Computed values

Crystal, Symmetry, Method, Result
Mn2FeCoNi12, Pmmm, PBEsol, ρ 9.024 g/cm^3; mean distance to the closest neighbouring atom 2.450 Å; cell length a 3.492 Å; lattice parameter b 6.987 Å; unit-cell parameter c 7.006 Å; mean bond length between the Co site and its 12 nearest neighbours 2.450 Å
O₅SbTa, "Pm, no. 6", PBEsol, calculated energy gap 1.26 eV